Simulation summary

crystal & system & method & remark & energy relative to the wurtzite phase [meV per formula unit] \\
\hline
(Be, Zr) co-doped layered hexagonal AlN with 4.17% Be and 4.17% Zr on the cation sites, layers held flat & stress-free, one quasi-random Al44Be2Zr2N48 cell & r2SCAN+rVV10 & not checked against measurements & 201.7 \\
zinc-blende-type GaN alloyed with Sr and Ti at cation fractions of 4.17% and 4.17%, respectively & stress-free, one quasi-random Ga44Sr2Ti2N48 cell & DFT-PBEsol & not checked against measurements & 31.6 \\
titanium- and carbon-doped cubic rocksalt Al₀.₆₇Sc₀.₃₃N (8.33% of cation sites and 8.33% of anion sites, respectively) & stress-free, one quasi-random Al28Sc16Ti4C4N44 cell & DFT-r2SCAN & the same calculation in r2SCAN+rVV10 missed its lab check; sensitive to the k-mesh or electronic state & 109.8 \\
NaCl-type AlN with 16.7% Ga and 16.7% Lu substitution on the cation sublattice & stress-free, one quasi-random Al32Ga8Lu8N48 cell & HSE06 on r2SCAN+rVV10 geometries & the same calculation in r2SCAN+rVV10 missed its lab check & 378.3 \\
zinc blende GaN with Mg on 4.17% of the cation sites and Sn on 4.17% of the cation sites & stress-free, one quasi-random Ga44Mg2Sn2N48 cell & DFT-r2SCAN & not checked against measurements & 23.6 \\
layered hexagonal (held flat) GaN with Li on 4.17% of the cation sites and Ti on 8.33% of the cation sites & stress-free, one quasi-random Ga42Ti4Li2N48 cell & HSE06 on r2SCAN+rVV10 geometries & not checked against measurements & 379.2 \\
zinc blende BeO with Zn on 33.3% of the cation sites & stress-free, one quasi-random Be32Zn16O48 cell & DFT-PBEsol & not checked against measurements & -2.3 \\
NaCl-type Al₀.₇₅Sc₀.₂₅N with 4.17% Zn and 4.17% Si substitution on the cation sublattice & stress-free, one quasi-random Al32Sc12Si2Zn2N48 cell & r2SCAN+rVV10 & this method missed its lab check & 202.2 \\
NaCl-type AlN with 12.5% Be and 12.5% Sn substitution on the cation sublattice & stress-free, one quasi-random Al36Be6Sn6N48 cell & HSE06 on r2SCAN+rVV10 geometries & the same calculation in r2SCAN+rVV10 missed its lab check & 385.5 \\
(Zn, Mo) co-doped layered hexagonal GaN with 37.5% Zn and 12.5% Mo on the cation sites, layers held flat & stress-free, one quasi-random Ga24Zn18Mo6N48 cell & HSE06 on r2SCAN+rVV10 geometries & not checked against measurements; a structure wasn't relaxed in its final electronic state; a structure has almost no gap, so the k-mesh may be too coarse; an electronic state is unsure & 217.9 \\
NaCl-type GaN with 25% Ca and 12.5% Nb substitution on the cation sublattice & stress-free, one quasi-random Ga30Ca12Nb6N48 cell & r2SCAN+rVV10 & this method missed its lab check & 274.3 \\
zinc-blende-type AlN alloyed with Mg and Hf at cation fractions of 12.5% and 12.5%, respectively & stress-free, one quasi-random Al36Mg6Hf6N48 cell & DFT (LDA) & not checked against measurements & 35.4 \\
NaCl-type AlN with 12.5% Li and 25% Si substitution on the cation sublattice & stress-free, one quasi-random Al30Si12Li6N48 cell & HSE06 on r2SCAN+rVV10 geometries & the same calculation in r2SCAN+rVV10 missed its lab check & 331.2 \\
rock salt AlN with Ca on 6.25% of the cation sites and compensating vacancies on 2.08% of the N sites & stress-free, one quasi-random Al45Ca3N47 cell & r2SCAN+rVV10 & this method missed its lab check & 286.2 \\
rock salt GaN with Li on 4.17% of the cation sites and Hf on 8.33% of the cation sites & stress-free, one quasi-random Ga42Hf4Li2N48 cell & r2SCAN+rVV10 & this method missed its lab check & 668.0 \\
(Sr, Ge) co-doped layered hexagonal GaN with 16.7% Sr and 16.7% Ge on the cation sites, layers held flat & stress-free, one quasi-random Ga32Sr8Ge8N48 cell & DFT (LDA) & not checked against measurements & 420.3 \\
zinc-blende-type GaN alloyed with Be and Ge at cation fractions of 12.5% and 12.5%, respectively & stress-free, one quasi-random Ga36Be6Ge6N48 cell & DFT-r2SCAN & not checked against measurements & -15.0 \\
zinc-blende-type GaN alloyed with Mg and Sn at cation fractions of 8.33% and 8.33%, respectively & stress-free, one quasi-random Ga40Mg4Sn4N48 cell & DFT-PBEsol & not checked against measurements & 4.0 \\
NaCl-type Al₀.₆₇Sc₀.₃₃N with 2.08% Mg and 2.08% Si substitution on the cation sublattice & stress-free, one quasi-random Al30Sc16SiMgN48 cell & DFT-r2SCAN & the same calculation in r2SCAN+rVV10 missed its lab check & 152.9 \\
NaCl-type AlN with 4.17% In and 4.17% Y substitution on the cation sublattice & stress-free, one quasi-random Al44In2Y2N48 cell & DFT (LDA) & the same calculation in r2SCAN+rVV10 missed its lab check & 263.0 \\
rock salt ZnO with S on 2.08% of the anion sites & stress-free, Zn48O47S cell & DFT (LDA) & the same calculation in r2SCAN+rVV10 missed its lab check & 234.7 \\
NaCl-type AlN with 12.5% Be and 12.5% Hf substitution on the cation sublattice & stress-free, one quasi-random Al36Be6Hf6N48 cell & DFT-PBEsol & the same calculation in r2SCAN+rVV10 missed its lab check & 155.2 \\
(Mg, W) co-doped layered hexagonal AlN with 37.5% Mg and 12.5% W on the cation sites, layers held flat & stress-free, one quasi-random Al24Mg18W6N48 cell & HSE06 on r2SCAN+rVV10 geometries & not checked against measurements; a structure wasn't relaxed in its final electronic state; a structure has almost no gap, so the k-mesh may be too coarse; sensitive to the k-mesh or electronic state & 30.7 \\
(B, La) co-doped layered hexagonal AlN with 4.17% B and 4.17% La on the cation sites, layers held flat & stress-free, one quasi-random Al44B2La2N48 cell & r2SCAN+rVV10 & not checked against measurements & 300.6 \\
(Zn, Ge) co-doped layered hexagonal GaN with 4.17% Zn and 4.17% Ge on the cation sites, layers held flat & stress-free, one quasi-random Ga44Zn2Ge2N48 cell & DFT-r2SCAN & not checked against measurements & 486.0 \\
NaCl-type AlN with 8.33% Be and 8.33% Zr substitution on the cation sublattice & stress-free, one quasi-random Al40Be4Zr4N48 cell & r2SCAN+rVV10 & this method missed its lab check & 274.6 \\
(Li, P) co-doped layered hexagonal GaN with 4.17% Li and 4.17% P on the cation sites, layers held flat & stress-free, one quasi-random Ga44Li2P2N48 cell & DFT-r2SCAN & not checked against measurements & 461.3 \\
(B, Gd) co-doped layered hexagonal AlN with 8.33% B and 8.33% Gd on the cation sites, layers held flat & stress-free, one quasi-random Al40B4Gd4N48 cell & HSE06 on r2SCAN+rVV10 geometries & not checked against measurements & 280.2 \\
NaCl-type AlN with 6.25% Mg and 2.08% Mo substitution on the cation sublattice & stress-free, one quasi-random Al44Mg3MoN48 cell & r2SCAN+rVV10 & this method missed its lab check & 246.9 \\
cation-anion co-doped bulk Al₀.₆₇Sc₀.₃₃N in the graphite-like hexagonal phase (sheets held planar, Hf replacing 4.17% of cations and C replacing 4.17% of anions) & stress-free, one quasi-random Al30Sc16Hf2C2N46 cell & r2SCAN+rVV10 & not checked against measurements & 74.4 \\
zinc-blende-type GaN alloyed with Sr and Zr at cation fractions of 4.17% and 4.17%, respectively & stress-free, one quasi-random Ga44Sr2Zr2N48 cell & DFT-r2SCAN & not checked against measurements & 37.9 \\
zinc blende ZnS with Mg on 50% of the cation sites & stress-free, one quasi-random Zn24Mg24S48 cell & DFT-PBEsol & not checked against measurements & 5.2 \\